Compound  Symmetry  Case  Theory  Remark  Result
Mo(NH)(CO)₄* → Mo(CO)₄* + NH* on the Mo/N-terminated β-Mo₂N(001) surface  -  -  r2SCAN+rVV10//rev-vdW-DF2  the same calculation in rev-vdW-DF2 missed its lab check  activation barrier from the adsorbed reactant 0.68 eV
monoclinic (P21/c) HfO2 with Ca on 6.25% of the cation sites and compensating vacancies on 3.12% of the O sites  -  stress-free, one quasi-random Hf30Ca2O62 cell  r2SCAN+rVV10  -  mean static permittivity (at fixed strain) 16.9; lowest principal static permittivity (at fixed strain) 14.4; middle principal static permittivity (at fixed strain) 17.6; highest principal static permittivity (at fixed strain) 18.7
amorphous Si₃N₄, surface groups: 4.3 NH₂/nm² + 4.3 NH/nm²  -  reaction [C4H10O3Si]H* + RuO4 → [C4H10O3Si]ORuO2(OH)* at a full inhibitor layer of butyltrihydroxysilane (bound by Si(nBu)(OH)3 + NH2* → SiC4H11O3* + NH3; 3.4 per nm²), 1.16 nm² supercell  HSE06-D3(BJ)//r2SCAN+rVV10  not checked against measurements; its edge-sharing tetrahedra may be unusually reactive; its electronic state is in doubt; one patch of a glass that a learned potential made; the slab has a lower form  transition-state energy (relative to the separated reactants) 0.41 eV; activation barrier (from the adsorbed state) 0.82 eV
TiN(111), with a full layer of O in the places of the next N, and H on one O in three, carrying the product of O-H* + MoO2Cl2 → O-MoO2Cl* + HCl  -  reaction MoO2Cl* + H2 → MoHO2* + HCl, 0.93 nm² supercell  r2SCAN+rVV10  not checked against measurements; a structure isn't fully relaxed; includes a surface proton's move  activation barrier (from the adsorbed state) 1.71 eV
the aqueous cleavage of the Si-N bond of Si(OH)3-N(SiH3)2 (a cluster model of silicon nitride) by F⁻  -  3 further explicit waters, etchant at 1 mol/L, an alternative to the lowest path found, associative path  ωB97M-V/C-PCM//B3LYP-D4  this method missed its lab check; ωB97M-V's Si-N barriers are far below those from measured etch rates  Gibbs energy barrier at 25 °C (largest rise from the reactants or any minimum reached first) 75.1 kJ/mol
4H-silicon carbide  P6₃mc  I-on-C substitution (I_C), 4H, hexagonal carbon site, +3 charge state, defect density 1e20 cm⁻³, electron-phonon scattering neglected, isotropic average  r2SCAN + T-matrix and Boltzmann transport  this method missed its lab check on dopants that give free carriers; the defect's scattering is probably a little low  lattice thermal conductivity at 300 K (with only the defect's force-constant change) 265 W/(m K)
amorphous In-Ga-Zn oxide (In:Ga:Zn = 2:3:1)  -  Zn atom (bonded to 4 O at 1.92 to 2.22 Å), defect-free, quenched sample 2  LAK on r2SCAN geometries  such values missed their lab check; a learned potential made the glass  quadrupole coupling C_Q of ⁶⁷Zn 33.2 MHz
amorphous hydrogenated silicon with 10 at.% hydrogen content (simulated as H₁₂Si₁₀₈)  -  one CH4 molecule, solute at rest in its lowest-energy site in one amorphous cell, centred 2.51 Å from the nearest atom of the solute-free host, minimum solute–host separation r(H–H) = 2.25 Å  r2SCAN+rVV10  a learned potential made the glass  harmonic wavenumber of the guest with the glass held still (highest mode) 3130 cm-1; harmonic wavenumber of the guest with the glass held still (2nd highest mode) 3130 cm-1; harmonic wavenumber of the guest with the glass held still (3rd highest mode) 3110 cm-1; harmonic wavenumber of the guest with the glass held still (4th highest mode) 2990 cm-1; harmonic wavenumber of the guest with the glass held still (5th highest mode) 1520 cm-1; harmonic wavenumber of the guest with the glass held still (6th highest mode) 1520 cm-1
Ca₂SnO₄ member of the Ruddlesden-Popper homologous series  -  stress-free, space group Pbca, the ideal Ruddlesden-Popper cell's axes a ≤ b, single domain at 0 K and fixed strain  DFT-LDA  -  static permittivity along a 13.2; static permittivity along b 13.2; static permittivity along c 11.6
bare W(110) slab  -  surface W atom (bonded to 10 W, and to 2 C of the adsorbate; level with the adsorbate-free surface's top heavy atom) beside the adsorbed product of the step W(CO)6 → W(CO)5* + CO*, surface concentration Γ = 0.88 nm⁻²  r2SCAN ΔSCF on r2SCAN+rVV10 geometries  its lab check passed, but had no case like this; the product may have lower forms  core-level W 4f7/2 binding energy (from the Fermi level, calibrated to one measured line) 31.04 eV; core-level W 4f7/2 binding-energy shift (relative to the substrate's own line) -0.35 eV; initial-state part of the W 4f7/2 shift (relative to the substrate's own line) -0.26 eV; final-state (screening) part of the W 4f7/2 shift (relative to the substrate's own line) -0.09 eV
amorphous InGaZnO4  -  Ga atom (bonded to 4 O; 2.75 Å from the defect) at interstitial H (charge -1; as a hydroxyl; nearest metals Ga at 2.4 Å, In at 2.6 Å, Ga at 2.7 Å, Zn at 2.8 Å and In at 3.3 Å)  r2SCAN meta-GGA  not checked against measurements; a learned potential made the glass; it may ionize in a larger cell; metals trap two of the electrons, and in HSE06 such forms are almost never as stable as charge +1; without the cell's charged background, about 0.2 eV higher per unit of positive charge; with the core hole its sign may differ  initial-state Ga 1s binding-energy shift (relative to its element's mean in the defect-free film) -0.19 eV; initial-state Ga 1s binding-energy shift (relative to the same atom without the defect) 0.26 eV
adsorbed CH₃C(CH₂)OH on Si-terminated CoSi₂(111)  -  -  rev-vdW-DF2  -  shortest bond from adsorbate C to surface Si 2.13 Å; longest C-C bond length within the adsorbate 1.48 Å; C-O bond length within the adsorbate 1.32 Å
a-In–Ga–Zn–O with cation ratio In:Ga:Zn = 1:3:2  -  O atom (bonded to 1 In, 1 Ga and 1 Zn; 3.62 Å from the defect) at interstitial H (charge -1; as a hydroxyl; nearest metals Ga at 2.4 Å, Zn at 2.7 Å, Ga at 2.9 Å, In at 3.1 Å and In at 3.2 Å)  r2SCAN meta-GGA  such values missed their lab check; a learned potential made the glass; metals trap two of the electrons, and in HSE06 such forms are almost never as stable as charge +1; includes a lasting rearrangement of the glass  quadrupole coupling C_Q of ¹⁷O 5.24 MHz; field-gradient asymmetry η 0.54
low-cristobalite SiO₂(101) carrying 4.9 single silanol (≡Si–OH) sites per nm²  -  etch step (*O)2HfF2 + HCl(g) → (*O)HfClF2···*OH (HCl adding across the Hf-O back bond; once the site has reacted with 1 HF; Hf in place of the reacting Si atom; the site also has a dative bond to *OH), 1.63 nm² surface cell  r2SCAN+rVV10  this method missed its lab check on barriers  activation barrier (from the adsorbed state) 0.18 eV; transition-state energy (relative to the separated reactants) -0.27 eV; reverse barrier 0.33 eV; overall barrier (largest rise from any state to a later one) 0.18 eV
Mo(110) with half a monolayer of O adsorbed at three-fold hollows in a (2×1) pattern  -  intact adsorbed NMe3, surface concentration Γ = 0.89 nm⁻²  r2SCAN on r2SCAN+rVV10 geometries  -  work function with the adsorbate 4.15 eV
ligand exchange between Rh(CH₂CHCH₂)(CO)₂ and SiH₃N(CH₃)₂ to give Rh(N(CH₃)₂)(CO)₂ and SiH₃CH₂CHCH₂ in the gas phase  -  -  transition-state theory with Eckart tunneling on r2SCAN-D4//ωB97X-D3(BJ)  not checked against measurements  log10 of the rate constant in cm³ molecule⁻¹ s⁻¹ (100 °C, high-pressure limit) -32.4; log10 of the rate constant in cm³ molecule⁻¹ s⁻¹ (200 °C, high-pressure limit) -29.1; log10 of the rate constant in cm³ molecule⁻¹ s⁻¹ (300 °C, high-pressure limit) -26.9; log10 of the rate constant in cm³ molecule⁻¹ s⁻¹ (400 °C, high-pressure limit) -25.3